## 2H-CuGaO2, -1.5% (0001) biaxial strain
WC results
energy relative to the unstrained cell: 4.276 meV/atom
mean in-plane stress, positive in tension: -4.463 GPa

## SnSi5C6 (space group P3m1)
PET-OMAD-S+D3(BJ) (machine-learned potential) results
elastic constant C44: 119.9 GPa

## Sn3S2Se4 (space group Cm)
r2SCAN+rVV10 results
remark: doubtful: it includes the strain energy of another functional's geometry
energy of formation: -0.47 eV per atom

## zinc-blende AlSb, +0.8% [110] uniaxial strain
PBEsol results
computed smallest direct gap: 1.192 eV
measured: unstrained AlSb (zincblende, F-43m): smallest direct gap = 2.3 eV (295 K, critical point E0, electroreflectance)